Calculated properties

crystal & space group & case & method & remark & result \\
\hline
a-HfO$_2$ with OH coverage of 6.7 nm⁻² & - & O atom (bonded to O and 2 Hf of the surface) of adsorbed atomic O, coverage 0.84 × 10¹⁴ cm⁻² & r2SCAN on r2SCAN+rVV10 geometries & one small patch, and a learned potential made the glass; a bond of the surface opens & Bader charge of O (ground state) -0.68 e \\
copper & Fm$\bar{3}$m & migration of a substitutional Zr impurity atom into a neighboring V_Cu, d = 2.53 Å, Δ(x, y, z) = (0, 0.5, 0.5) in fractional coordinates & r2SCAN + a wind-force scattering model & this method missed its lab check; may depend on the cell's size & electron-wind coefficient K, the wind's effective charge times the resistivity (negative if pushed along the electron flow) (current along the jump) -235 μΩ cm \\
Hf$_{0.5}$Zr$_{0.5}$O$_2$:Sc (Pca2₁, 6.25% cation-site substitution, 1.56% of O sites vacant for charge balance) & - & (001) layer under equibiaxial strain of -3%, one Hf$_{15}$Zr$_{15}$Sc$_2$O$_{63}$ special quasi-random cell, domain-wall-free switching through Pbcm with oxygen displaced across the cation layers & r2SCAN+rVV10 & - & mean travel of the anions relative to the cations 0.689 Å; effective charge of an anion over its travel -1.93 e \\
the reaction CHCHCHCHCHCO* + O* → CCHCHCHCHCO* + OH* on Rh(111) & - & - & rev-vdW-DF2 & this method missed its lab check & activation barrier from the separately adsorbed reactants 1.36 eV \\
Mo in place of one Ni atom 3.8 Å below the Si-terminated NiSi2(111) surface & - & - & RPBE on rescaled rev-vdW-DF2 geometries & the same calculation in rev-vdW-DF2 missed its lab check on pure metals & substitution energy (Mo taken from solid Mo, Ni returned to ferromagnetic solid Ni) 1.78 eV \\
the reaction CHNH2* → CNH2* + H* on Al/Rh-terminated RhAl(110) & - & - & rev-vdW-DF2 & this method missed its lab check & activation barrier from the adsorbed reactant 0.67 eV \\
bixbyite indium(III) oxide & Ia$\bar{3}$ & substitutional Sr on the In site (Sr$_{In}$), In(S$_6$) site, q = -1, without phonon-carrier scattering, n$_{def}$ = 1e20 cm⁻³, T = 300 K, RTA & PBEsol (partly with r2SCAN force constants) + T-matrix and Boltzmann transport & the same calculation in r2SCAN missed its lab check on dopants that give free carriers; the defect's scattering is probably a little low & phonon frequency (below which 50% of the heat is carried) 1.4 THz; phonon mean free path (below which 50% of the heat is carried) 130 nm \\
an O vacancy holding two H in amorphous In-Ga-Zn oxide (In:Ga:Zn = 1:4:1) & - & Fermi level at the conduction band minimum, against ½O2 and ½H2 & r2SCAN meta-GGA & a learned potential made the glass; not checked against measurements & standard deviation over sites of the formation energy (charge +2) 0.49 eV; standard deviation over sites of the formation energy (charge 0) 0.32 eV \\
non-crystalline In–Ga–Zn oxide with [In]:[Ga]:[Zn] = 10:1:1 & - & In atom (neighbours O at 2.06, 2.12, 2.21, 2.24, 2.24 and 2.63 Å; nearest metal In at 3.23 Å; 2.68 Å from the defect) at interstitial H (charge +1; as a hydroxyl; nearest metals In at 2.7 Å, In at 2.7 Å, In at 2.8 Å, In at 2.8 Å and In at 2.9 Å) & HSE06 on r2SCAN geometries & such values missed their lab check, which had only other elements; a learned potential made the glass & quadrupole coupling C_Q of ¹¹⁵In -230 MHz; field-gradient asymmetry η 0.70 \\
ZrO$_2$:Ge (9.38 cat%) in the monoclinic P21/c phase & - & fully relaxed Zr$_{29}$Ge$_3$O$_{64}$ supercell, one special quasi-random structure & DFT-LDA & not checked against measurements; the polar phase is strongly distorted & energy relative to the polar Pca21 phase -28.0 meV per formula unit \\
vitreous Hf$_2$Si$_2$O$_5$N$_2$ & - & reaction Hf-O + H2O → Hf-OH + H-O of one molecule with one Hf-O bond, cleavage of one 2.02 Å bond selected for a low-lying TS, attacked Hf coordinated to 3 O and 2 N, departing O to 3 Hf at 122° and 133° relative to the cleaved bond & r2SCAN+rVV10 & a learned potential made the glass; other bonds change too; the attacked bond doesn't fully break & zero-point correction to the transition-state energy (relative to the free gas and the empty glass) 0.00 eV; zero-point correction to the reaction energy (from the free gas and the empty glass) 0.11 eV \\
reaction in water of the OH⁻ anion with the silicon nitride model compound SiH(OH)$_2$-NHSiH$_3$ to break the Si–N bond & - & with 3 extra explicit water molecules and 1 M etchant, via an associative route other than the lowest route identified & ωB97M-V/C-PCM//B3LYP-D4 & this method missed its lab check; ωB97M-V's Si-N barriers are far below those from measured etch rates & Gibbs energy barrier at 25 °C (largest rise from the reactants or any minimum reached first) 49.3 kJ/mol \\
polar orthorhombic Hf$_{0.5}$Zr$_{0.5}$O$_2$ (space group Pca2_1) with 12.5% of the cations replaced by Ga and 12.5% by Nb & - & fully relaxed, one Hf$_{12}$Zr$_{12}$Ga$_4$Nb$_4$O$_{64}$ special quasirandom structure (SQS), single-domain, x_1 along the long axis and x_3 along P, with P referenced to fluorite & DFT-LDA & not checked against measurements; uncertain, as one strain is very soft; functionals disagree widely & piezoelectric constant d33 -2.5 pm/V \\
gold & Fm$\bar{3}$m & free-standing wire, 1.07 nm across and running along [100],, 21-atom repeat unit & r2SCAN meta-GGA & not checked against measurements & excess energy over the bulk crystal (0 K) 0.486 eV/atom; excess energy per nominal surface area (0 K) 1.18 J/m² \\
the gas-phase dissociative electron attachment e⁻ + WCl5(SMe) → WCl5⁻ + SMe & - & - & ωB97M-V//ωB97X-D3(BJ) & not checked against measurements; far from the other functionals & thermochemical threshold energy at 0 K -2.44 eV \\
Cu$_2$O(100) with 5.6 bridging OH per 100 Å² (model for the native oxide on copper) & - & reaction O-H* + MoF6 → O-MoF5* + HF, slab cell with a surface area of 1.43 nm² & rev-vdW-DF2//r2SCAN+rVV10 & not checked against measurements & reaction energy (from the separated reactants to the adsorbed products) -1.55 eV \\
thermal ALD of Mo on Mo(321) from Mo(N(CH3)2)4, then O3, then H2 & - & doses: 10 Pa for 2 s then 100 Pa for 10 s then 100 Pa for 10 s, with 5 s purges & a mean-field microkinetic model on optB88-vdW//rev-vdW-DF2 (worse than guessing on published processes) & this model missed its lab check; every site acts as a step edge in the model; the model has no sink for the precursor's carbon, so any that stays limits growth; saturation is unsure, as dense layers rebuild the surface; no growth of Mo, with solid MoO2 favoured; that may be false, as this functional puts deposition too far uphill & net Mo growth per cycle (100 °C) 0.00 atoms/nm²; net Mo growth per cycle (200 °C) 0.00 atoms/nm²; net Mo growth per cycle (300 °C) 0.00 atoms/nm² \\
interstitial Zn in amorphous LaAlO$_3$ & - & q = +2, mean over supercells & r2SCAN+rVV10 on r2SCAN geometries & not checked against measurements; a learned potential made the glass; a lower path may be missing & barrier to migrate 10 Å from its lowest site 2.54 eV \\
α-aluminum oxide & - & missing O atom (v$_{O}$), charge state +2 & r2SCAN meta-GGA & such values missed their lab check & initial-state O 1s binding-energy shift from the perfect crystal (mean over 2 atoms 2.4 Å from the defect's centre) 1.21 eV; initial-state O 1s binding-energy shift from the perfect crystal (mean over 2 atoms 2.6 Å from the defect's centre, the lower in value of 2 sorts there) 0.94 eV; initial-state O 1s binding-energy shift from the perfect crystal (mean over 2 atoms 2.6 Å from the defect's centre, the higher in value of 2 sorts there) 1.20 eV; initial-state O 1s binding-energy shift from the perfect crystal (mean over 2 atoms 2.7 Å from the defect's centre) 1.08 eV; initial-state O 1s binding-energy shift from the perfect crystal (one atom 2.8 Å from the defect's centre, the lower in value of 2 sorts there) 0.86 eV; initial-state O 1s binding-energy shift from the perfect crystal (mean over 2 atoms 2.8 Å from the defect's centre, the higher in value of 2 sorts there) 0.94 eV \\
α-cristobalite SiO2(101) with 4.9 single silanols per nm² & - & band of the O-H stretch of weakly hydrogen-bonded OH bonded to Si (the higher in wavenumber of 2 such; 2 modes per cell) at the reacting site before the step O-HfCl3* + N2H4 → O-HfCl2(NHNH2)* + HCl (earlier: HfCl4 binds at O-H and loses Cl as HCl), 1.6 nm² cell & r2SCAN+rVV10 & - & mean length of the stretching bonds 0.963 Å; Cartesian force constant between the bond's two atoms (along the bond) 49.1 eV/Å²; hydrogen-bond length from H to Cl or O 2.54 Å \\
the reaction Ru(C6H6)(chd)(g) + 31 O3(g) → Ru(s) + 12 CO2(g) + 31 O2(g) + 7 H2O(g) & - & chd: 1,3-cyclohexadiene & rev-vdW-DF2 & this method missed its lab check, putting depositions too far uphill & electronic reaction energy -105.84 eV; reaction free energy with each gas at 1 bar (200 °C) -117.83 eV; reaction free energy with each gas at 1 bar (300 °C) -120.45 eV; reaction free energy with each gas at 1 bar (400 °C) -123.00 eV \\
amorphous silicon oxyfluoride (SiOF) whose F atomic fraction is 7% (represented by Si$_{36}$F$_8$O$_{68}$) & - & one triplet O2 molecule, at the top of the barrier in one periodic cell's bottleneck, closest contact 2.64 Å between O of the gas and F of the glass, opening centred 2.51 Å from the nearest atom of the undisturbed structure & r2SCAN+rVV10 & the glass is a bond-switching model; the search can miss sites where the gas takes an electron or reacts & Bader charge of the molecule -0.02 e; share of the free molecule's spin that stays on it 0.99; bond length in the molecule 1.224 Å; largest displacement of an atom of the glass 0.52 Å; strain energy of the glass 0.08 eV \\
O–Si bond scission of SiO* to O* + Si* over the Al/Ir termination of IrAl(110) & - & - & RPBE//rev-vdW-DF2 & only an estimate, as no saddle converged & energy of the transition state relative to the gas-phase reactant -1.65 eV \\
Ge dangling bond back-bonded to three Ge atoms near the SiO$_2$/Ge(001) interface & - & 1.1 Å into the Ge from interface 2, total charge 0, reaction: Ge• + H2 → Ge-H + H & r2SCAN meta-GGA & one path at one site in one model; the end was held apart, and is no minimum; not checked against measurements & reaction energy (final less initial state) 1.53 eV \\
180° DW parallel to (10$\bar{1}$0) in R3c LiTaO$_3$ & - & X-wall, +1% biaxial strain in the basal plane & HSE06 on r2SCAN+rVV10 geometries & not checked against measurements; the cell's two walls differ & wall energy 76.4 mJ/m²; barrier for the whole wall to move one step 7.8 mJ/m² \\
polar orthorhombic (Pca21) ZrO2 with Gd on 3.12% of the cation sites and Ta on 3.12% of the cation sites & - & stress-free, one quasi-random Zr30GdTaO64 cell, single domain, axis 1 the long one and 3 along the polarization as counted from fluorite & r2SCAN+rVV10 & - & clamped-ion piezoelectric constant e33 0.66 C/m²; internal-strain part of the piezoelectric constant e33 -2.39 C/m²; clamped-ion elastic constant C33 422 GPa \\
substitutional nitrogen impurity (N_O) in amorphous In-Ga-Zn-O of composition In:Ga:Zn = 5:1:6 & - & charge -1, as a nitride ion, with N bonded to In at 2.06 Å, In at 2.11 Å, In at 2.17 Å, In at 2.22 Å & r2SCAN meta-GGA & a learned potential made the glass & highest harmonic wavenumber of the defect's atoms, with the host held 621 cm-1; Bader charge of that N -1.47 e \\
gas-phase reaction Co(EtCp)2 → Co(EtCp) + EtCp & - & - & rev-vdW-DF2//PBE0-D3(BJ) & not checked against measurements; a ground state's spin is unsure & reaction enthalpy at 298 K 404.3 kJ/mol \\
HfO$_2$ on the In-terminated InAs(001) surface & - & O atom (bonded to 2 Hf at 1.95 to 1.96 Å with an angle of 132°; 1.3 Å into the amorphous HfO2 from the interface) in a stack & r2SCAN ΔSCF on HSE06 geometries & atoms' shifts narrowly missed their lab check; one small model of the interface & core-level O 1s binding-energy shift (relative to the mean line inside the amorphous HfO2) -0.56 eV \\
amorphous HfO2 between W(110) electrodes with 6.2 more O per nm² & - & O atom (bonded to 3 Hf at 2.02 to 2.07 Å; 4.0 Å into the amorphous HfO2 from the electrode's outer plane) in a stack & LAK ΔSCF on r2SCAN geometries & atoms' shifts narrowly missed their lab check; one small model of the interface; the stack has a lower, rebuilt form; the oxide's binding energies are probably too high & core-level O 1s binding energy (from the Fermi level, calibrated to one measured line) 531.27 eV \\
Si(111), with one H on each top Si atom & - & etch step (*Si)SiH2Cl → *SiCl + SiH2(g) (SiH2 leaving), 1.15 nm² cell & HSE06-D3(BJ)//r2SCAN+rVV10 with a ωB97M-V cluster correction & r2SCAN+rVV10 missed its lab check on desorption & reaction energy (to the separated products) 2.69 eV \\
the reaction MoBr4* + SiCl3* → MoBr3* + SiBrCl3* on Si-terminated tetragonal MoSi2(112) & - & - & harmonic transition-state theory on RPBE//rev-vdW-DF2 & close to its periodic image, so may depend on the cell's size; further bonds break past the saddle & log10 of the forward rate constant in s⁻¹ (200 °C, per site at unit coverages) -7.0; log10 of the forward rate constant in s⁻¹ (300 °C, per site at unit coverages) -3.6; log10 of the forward rate constant in s⁻¹ (400 °C, per site at unit coverages) -1.2; log10 of the backward rate constant in s⁻¹ (300 °C, per site at unit coverages) -9.9 \\